Simulation summary

At the DFT-r2SCAN level, an In atom (with a share of the trapped electrons; neighbours O at 2.14, 2.32, 2.46 and 2.47 Å; nearest metal Zn at 3.04 Å; 2.65 Å from the defect) at interstitial H (charge -1; as a hydroxyl; nearest metals Zn at 2.3 Å, Zn at 2.5 Å, Zn at 2.6 Å, In at 2.7 Å and Ga at 3.3 Å) in glassy InGaZnO4 (remark: a learned potential made the glass; it may ionize in a larger cell; metals trap two of the electrons, and in HSE06 such forms are almost never as stable as charge +1) shows an increase in s-electron count within the atomic sphere relative to the same atom without the defect of 0.27.
According to transition-state theory on optB88-vdW//r²SCAN+rVV10, the reaction N-H* + HfCl4 → N-HfCl3* + HCl at a full inhibitor layer of methanesulfonic acid (bound by MeSO3H + NH2* → CH3SO3* + NH3; 3.4 per nm²), less one molecule per cell, on a-Si3N4 with an areal density of 4.3 per nm² for NH2 and 4.3 per nm² for NH (surface cell area 1.16 nm², p = 10 Pa) (remark: not checked against measurements; an unconfirmed saddle; its edge-sharing tetrahedra may be unusually reactive; one patch of a glass that a learned potential made; the slab has a lower form; with estimated vibrations) has an Arrhenius activation energy Ea with the adsorbed state as initial state, T = 250 °C of 1.23 eV, a log10 k_fwd (k_fwd in s⁻¹, adsorbed reactant) at 250 °C of 1.2, a log10 of the reverse rate constant in s⁻¹ at 250 °C of 8.3 and a log10 of the reactive uptake coefficient at 250 °C of -4.6.
According to r²SCAN ΔSCF, N_O-C_Si in alpha-quartz silica (charge -1, atom: Si with 1 N at 1.63 Å and 3 O at 1.65 to 1.66 Å, 1.6 Å from the defect) (remark: such values missed their lab check; the frozen core may make Si's shifts 10 to 20% too large) has a ΔEB(Si 2p) relative to the perfect crystal of -1.96 eV, an initial-state component of the silicon 2p XPS chemical shift, referenced to the defect-free host of -1.69 eV and a final-state term of the Si 2p CLS (referenced to the defect-free bulk) of -0.27 eV.
At the r²SCAN+rVV10//rev-vdW-DF2 level, the reaction CCHCHCHCC* → CCCHCHCC* + H* on Mo(321) (remark: the same calculation in rev-vdW-DF2 missed its lab check) shows a barrier height from the adsorbed reactant to the transition state of 1.01 eV.
At the optB88-vdW//rev-vdW-DF2 level, CH4 on the (111) surface of iridium precovered with 5.8 CH3C species per nm² (1.03 nm² surface supercell) (remark: the same calculation in rev-vdW-DF2 missed its lab check on clean surfaces) shows an E_ads (negative if bound) of -0.30 eV and a change in adsorption energy relative to the clean surface (positive = weaker binding) of -0.12 eV.
According to transition-state theory on rev-vdW-DF2//r²SCAN+rVV10, the reaction [C2H5O]* + MoO2Cl2 → Cl* + [C2H5O]MoO2Cl at a full inhibitor layer of ethanol (bound by EtOH + OH* → C2H5O* + H2O; 4.7 per nm²) on non-crystalline Ta2O5 with 4.7 surface OH groups per square nanometer (surface cell area 1.27 nm², p = 10 Pa) (remark: not checked against measurements; from a constrained structure, not a true saddle; one patch of a glass that a learned potential made; the products lie above the transition state; the slab has a lower form; with estimated vibrations) has an Arrhenius activation energy Ea with the adsorbed state as initial state, T = 400 °C of 0.32 eV, a log10 k_fwd (k_fwd in s⁻¹, adsorbed reactant) at 400 °C of 10.8 and a log10 of the reactive uptake coefficient at 400 °C of -3.2.
At the scalar-relativistic LDA level, the boron–xenon neutral-atom pair in isolation (lowest-energy state found, separate α and β spatial orbitals) (remark: unlike r2SCAN's) shows a number of unpaired electrons (nα − nβ) at r = 0.15 Å of 1, a number of unpaired electrons (nα − nβ) at r = 0.35 Å of 1, a number of unpaired electrons (nα − nβ) at r = 1.1 Å of 1, a number of unpaired electrons (nα − nβ) at r = 1.2 Å of 1, a number of unpaired electrons (nα − nβ) at r = 1.3 Å of 1 and a number of unpaired electrons (nα − nβ) at r = 1.4 Å of 1.
At the transition-state theory on r²SCAN+rVV10 level, the reaction PH3(g) + CH3* → PH2* + CH4(g) (exchange with a surface group; the molecule's H atom bonds to the surface group's C atom, and the rest of the molecule stays on the surface) at a surface Al atom on otherwise clean AlAs(110) (a neighbouring As bears H, 1.36 nm² cell) (remark: not checked against measurements) shows a base-10 logarithm of the per-site rate (s⁻¹, per free site) of barrier crossing from the gas at 1 Torr and 400 °C of 1.7, a base-10 logarithm of the per-site rate (s⁻¹, per free site) of barrier crossing from the gas at 1 Torr and 550 °C of 1.8, a base-10 logarithm of the per-site rate (s⁻¹, per free site) of barrier crossing from the gas at 1 Torr and 700 °C of 1.8, a log₁₀ of the first-order rate constant for reaction from the adsorbed state, in s⁻¹, at 400 °C of 4.3, a log₁₀ of the first-order rate constant for reaction from the adsorbed state, in s⁻¹, at 550 °C of 5.7 and a log₁₀ of the first-order rate constant for reaction from the adsorbed state, in s⁻¹, at 700 °C of 6.6.
At the ωB97X-D3(BJ) level, gaseous InHMeCl⁻ (doublet, anion of: chlorohydrido(methyl)indium) shows a zero-point energy EZP of 1.112 eV, a lowest harmonic frequency of 44 cm⁻¹ and a highest ν_harm of 3132 cm⁻¹.
At the r²SCAN-D4//ωB97X-D3(BJ) level, the Lu⁺ + H + 2e⁻ channel of gas-phase LuH electron ionization (remark: not checked against measurements) shows a thermodynamic threshold (T = 0 K) of 8.79 eV.
According to DFT-HSE06, Cl_O in sinoite (disilicon dinitride oxide) (chemical potentials referenced to the elemental phases) (remark: not checked against measurements) has a formation energy with the Fermi level at midgap of 4.99 eV, a ground-state defect charge for EF − EV = Eg/2 of 1 e, an energy of formation for net charge +1 with the electron chemical potential at the VBM of 1.69 eV and an energy of formation for net charge -1 with the electron chemical potential at the VBM of 9.78 eV.
According to rev-vdW-DF2//r²SCAN+rVV10, the reaction AlH3* → Al vacancy + AlH3(g) at a top Al atom (originally bonded to 4 F and 2 O) on amorphous AlOF (in a rebuilt form of the surface, 1.39 nm² cell) (remark: not checked against measurements; a state may be metastable; one site of one small amorphous model) has an E_des of the etch product of 2.61 eV.